Calculations on potassium ruthenium zinc arsenide (K5Ru4Zn2As6) (space group #139) with r2SCAN+rVV10 yield a volume of 22.4 Å³ per atom.
With r2SCAN+rVV10, we obtain for strontium tungsten sulfide (SrWS4) (space group #121) a volume of 27.6 Å³ per atom.